r2SCAN meta-GGA run on zinc-blende GaAs in F-43m, N on As's site next to a vacancy of As, charge +3, atom: As with 4 Ga at 2.45 to 2.51 Å, 3.9 Å from the defect finished: ground-state q_Bader(As) = -0.66 e, shift in the QTAIM atomic charge of As from its value in the defect-free crystal = 0.01 e